First-principles data

At the optB88-vdW//r2SCAN+rVV10 level, SiH2I2 adsorbed on amorphous Si3N4 with 4.3 NH2 and 4.3 NH per 100 Å² of surface (surface cell area 1.16 nm²) (remark: not checked against measurements; one patch of a glass that a learned potential made; the adsorbed molecule has a nearly broken bond; the slab has a lower form) shows a molecular adsorption energy, E(surface + molecule) − E(surface) − E(molecule) of -1.05 eV.
According to PBEsol ΔSCF on HSE06 geometries, a Zr atom (bonded to 6 O at 1.99 to 2.20 Å; 2.4 Å from the defect's centre; 3.8 Å into the orthorhombic Hf0.5Zr0.5O2 from the interface) at an O vacancy (charge +2; 3.0 Å into the orthorhombic Hf0.5Zr0.5O2 from the interface) in a stack of orthorhombic Hf0.5Zr0.5O2(100) on amorphous SiO2 (remark: atoms' shifts narrowly missed their lab check; one small model of the interface; the alloy is an ordered stand-in) has an E_B(Zr 3d, with defect) − E_B(Zr 3d, same atom without defect) of 0.39 eV, an initial-state component of the Zr 3d CLS vs. the same atom in the defect-free cell of 0.43 eV and a final-state (screening) contribution to the Zr 3d binding energy shift relative to the same atom in the defect-free structure of -0.04 eV.
According to ωB97X-D3(BJ), the gas-phase oxidative addition Rh(hfac)(CO)2 + H2 → RhH2(hfac)(CO)2 (hfac: hexafluoroacetylacetonate) has an entropy change from separated reactants to the transition state on the singlet potential energy surface at 298 K and 1 bar of -105.2 J/(mol K) and a ΔZPVE from the separated reactants to the singlet TS of 9.9 kJ mol⁻¹.
At the ωB97M-V//ωB97X-D3(BJ) level, the OsH2 + H⁺ + 2e⁻ channel in the electron ionization of gas-phase OsH3 (remark: not checked against measurements) shows a thermodynamic threshold energy at 0 K of 16.42 eV.
According to optB88-vdW//r2SCAN+rVV10, the reaction Hacac → C5H7O2* + H* (by C-H scission; Hacac = acetylacetone (enol)) on bare W(110) (1.13 nm² cell) (remark: not checked against measurements) has a reaction energy with the products still adsorbed and the surface annealed, referenced to the separated reactants of -3.02 eV.
According to one-shot HSE06 on r2SCAN+rVV10 orbitals and geometries, a slab model of the monoclinic Hf0.5Zr0.5O2 (010) surface (P21/c, free-standing, 6 cation layers) (alternating Hf and Zr planes, 2 HCl adsorbed per 27 Å² cell on each surface) (remark: not checked against measurements) has a surface formation energy (mean of both faces, relative to the crystal and free HCl at 0 K) of -0.03 J/m², an energy with respect to the bulk monoclinic (P21/c) phase and isolated HCl at 0 K of -8.4 meV per cation and a reaction energy per HCl taken up by the bare film (negative if exothermic) of -1.149 eV.
At the r2SCAN+rVV10 level, a capacitor at V = 0 (film: wurtzite GaN (0001), both electrodes: NbN (111) with N termination) (monodomain film of 8 cation layers, rocksalt NbN electrodes strained to the film lattice, sharp interfaces, layer index increasing along P) (remark: not checked against measurements) shows an average Bader charge of the cations in cation plane 7 of 1.62 e and an average Bader charge of the cations in cation plane 8 of 1.64 e.
At the DD-r2SCAN level, a substitutional magnesium dopant in Si (total magnetic moment 2 μB for q = 0 and 1 μB for q = -1) (remark: the spin is unsure; the carrier changes its orbital on the way; from an extrapolated curve; such barriers missed their lab check, and real ones can be far lower) shows a hole capture barrier E_b (classical, CCD, initial charge state q = -1) of 0.53 eV.
At the r2SCAN+rVV10//rev-vdW-DF2 level, C6H6* on Rh(211) (remark: the same calculation in rev-vdW-DF2 missed its lab check on binding energies; the slab's lower magnetic state isn't used) shows a ΔG_ads (harmonic approximation, 200 °C, 10 Pa) of -1.67 eV, a ΔG_ads (harmonic approximation, 300 °C, 10 Pa) of -1.40 eV and a ΔG_ads (harmonic approximation, 400 °C, 10 Pa) of -1.14 eV.
According to optB88-vdW//r2SCAN+rVV10, the reaction SiH3(nBu) → C4H11Si* + H* (by C-H scission; SiH3(nBu) = butylsilane) on bare Ru(0001) (1.01 nm² cell) (remark: not checked against measurements; other bonds change too) has an adsorbed-product state energy with respect to the isolated reactants of -2.18 eV.
According to r2SCAN+rVV10, tetragonal (P42/nmc) ZrO2 with Al on 12.5% of the cation sites and compensating vacancies on 3.12% of the O sites, with the dopants filling adjacent cation planes in turn, normal to the polar phase's a axis (fully relaxed Zr28Al4O62 supercell) (remark: not checked against measurements) has a direction-averaged optical permittivity of 4.81.
At the r2SCAN+rVV10 level, Sc-doped wurtzite AlN with Sc on 25% of cation sites ((0001)-oriented film at +1% biaxial strain, single Al36Sc12N48 special quasirandom structure, lowest unconstrained polarization-switching path found for 48 formula units) shows a saddle-point volume per cation site of 22.71 Å³, an axial ratio c/a at the transition state of 1.524 and a calculated energy band gap (at the transition state) of 3.17 eV.
According to scalar-relativistic r2SCAN, a two-atom system of uncharged K and Te in free space (lowest state found, E_int/V_nn, with V_nn the nuclear repulsion energy) (remark: not checked against measurements) has a screening function χ at an internuclear separation of 2 Å of 0.000521, a screening function χ at an internuclear separation of 2.2 Å of 0.000124, a screening function χ at an internuclear separation of 2.4 Å of -0.000130 and a screening function χ at an internuclear separation of 2.6 Å of -0.000288.
According to r²SCAN, ε-Ti2N (remark: not checked against measurements) has a ρ₀λ product along a (constant mean free path approximation) of 20.5 ×10⁻¹⁶ Ω m², a ρ₀λ product along c (constant mean free path approximation) of 7.39 ×10⁻¹⁶ Ω m² and a direction-averaged ρ₀λ product (constant mean free path approximation) of 12.9 ×10⁻¹⁶ Ω m².
According to ωB97M-V/SMD//B3LYP-D4 with 12 explicit outer waters and a learned potential's vibrations, the aqueous conversion of [Mn(C3H4N2)(OH)(H2O)4]⁺ (octahedral, sextet, ligand bound by 1 ring N, protonated at ring N) to [Mn(C3H3N2)(H2O)5]⁺ (octahedral, sextet, ligand bound by 1 ring N) (balanced by liquid water; ligand, in any protonation state: pyrazole) (remark: not checked against measurements; unsure by about 10 kJ/mol) has a standard Gibbs energy difference (products − reactants) at 25 °C of 12.0 kJ mol⁻¹.
According to harmonic transition-state theory on optB88-vdW//rev-vdW-DF2, the reaction Mo(C6H6)(CO)3* → Mo(cyclo[CCHCHCHCHCH])(CO)3* + H* on Mo(110) precovered with 11.4 O per nm² (1.75 nm² cell) (remark: the same calculation in rev-vdW-DF2 missed its lab check on clean surfaces' barriers; the layer rearranges into a higher form than its reference, and a lower one may exist; the layer has a lower arrangement that the search missed) has a decadic logarithm of the forward rate coefficient in s⁻¹ at 200 °C of -5.2, a decadic logarithm of the forward rate coefficient in s⁻¹ at 300 °C of -1.9 and a decadic logarithm of the forward rate coefficient in s⁻¹ at 400 °C of 0.4.